Simulation summary

compound	case	functional	remark	E<sub>seg</sub> relative to the middle of the film (negative means favorable) [eV per Mg]
a free-standing (-111) film of 6 cation layers cut from monoclinic (P21/c) HfO2	bare, doped with 1 Mg for Hf and 1 O vacancy per 44 Å² cell, dopants in the second cation layer	LDA on r2SCAN+rVV10 geometries	the same calculation in r2SCAN+rVV10 missed its lab check; includes a move of the O vacancy to the surface	-0.802
7-cation-layer free-standing (0001) slab of hexagonal wurtzite ZnO (P63mc)	2 × 2, OH⁻ and H⁺ adsorbed on the positive and negative faces respectively, 2 of each per cell, 1 Mg for Zn per 36 Å² cell in the outermost cation layer on the negative side	r2SCAN on r2SCAN+rVV10 geometries	the same calculation in r2SCAN+rVV10 missed its lab check	0.021